{"formula": "Rh(OH)2⁻ formation through loss of neutral OH in DEA to gaseous Rh(OH)3", "xc": "PBE0-D3(BJ)//ωB97X-D3(BJ)", "remark": "not checked against measurements", "Eth (thermochemical, 0 K) [eV]": 0.81}